Simulation summary

DFT (LDA) gives LiCu₂P in P3̄m1 a volume of 12.2 Å^3/atom.